DFT results

At the r2SCAN meta-GGA level, tetragonal Mo-Re compound Mo₂Re (space group I4/mmm) shows a density ρ of 13.63 g cm⁻³, a cohesive energy (E_coh) of 6.22 eV atom⁻¹ and a D(E_F) of 0.816 per eV per atom.